RPBE run on Cl at the asymmetric 82° grain boundary (-1 3 -2)/(-1 0 1) in C54 TiSi2, lowest arrangement found, 4.97 solute atoms per nm², with a the shortest axis and c the longest (remark: not checked against measurements; the solute changed the boundary's structure; a lower structure may exist) finished: mean energy of segregation per solute atom from its most stable position in bulk TiSi₂ (negative if exothermic) = -3.74 eV